Calculated properties

Calculations on a Pb-on-Ti substitution (Pb(Ti)) in ramsdellite TiO₂ [Pnma, No. 62] (1-in-8 replacement) with HSE06 yield a unit-cell edge length a of 9.617 Å, a lattice constant b of 3.004 Å, a lattice constant c of 4.944 Å, an average nearest-neighbor distance at the 6-coordinate dopant site of 2.129 Å and a change in average atomic volume of 4.806 %.
With r2SCAN, we obtain for Sc₃As₂S [P3̄m1, No. 164] a unit-cell edge length a of 3.815 Å, a lattice constant c of 9.331 Å, a calculated density of 4.473 g/cm³, a mean distance to the closest neighbouring atom of 2.689 Å and a closest atom–atom distance of 2.681 Å.
Calculations on a Br-on-F substitution (Br(F)) (3-fold site) in KCd₂F₅ [Immm, No. 71] (1-in-20 replacement) with r2SCAN yield a unit-cell edge length a of 3.554 Å, a lattice constant b of 5.793 Å, a lattice constant c of 11.92 Å, an average nearest-neighbor distance at the 3-coordinate dopant site of 2.634 Å and a change in average atomic volume of 5.161 %.
With PBEsol, we obtain for U2SbN2 [I4/mmm] a unit-cell edge length a of 3.818 Å, a lattice constant c of 12.10 Å, a calculated density of 11.78 g/cm³, a mean distance to the closest neighbouring atom of 2.439 Å and an average bond length from Sb to its 22 closest atoms of 3.571 Å. Measurements on it find a = 3.894, c = 12.337 Å ((Na,Bi)2O2Cl type) and a density of 11.116 g/cm³ ((Na0.25Bi0.75)2O2Cl type, X-ray density).
With r2SCAN+rVV10, we obtain for a Ge-on-Sb substitution (Ge(Sb)) in Sn₂Sb₂Te₅ [P3̄m1, No. 164] (1-in-8 replacement) a unit-cell edge length a of 4.330 Å, a lattice constant c of 17.66 Å, an average nearest-neighbor distance at the 6-coordinate dopant site of 3.042 Å and a change in average atomic volume of -1.865 %.
Calculations on W₃RhB₃ [Cmcm, No. 63] with r2SCAN yield a unit-cell edge length a of 3.193 Å, a lattice constant b of 8.637 Å and a lattice constant c of 11.08 Å.
Calculations on Rh6In3B2Sn2 [P-62m] with r2SCAN yield a unit-cell edge length a of 6.565 Å and a lattice constant c of 5.622 Å.
With HSE06, we obtain for a Bi-on-Te substitution (Bi(Te)) in Ga₂S₂Te [I4₁md, No. 109] (1-in-8 replacement) a unit-cell edge length a of 7.171 Å, a lattice constant c of 10.27 Å, an average nearest-neighbor distance at the 2-coordinate dopant site of 2.712 Å and a change in average atomic volume of 0.135 %.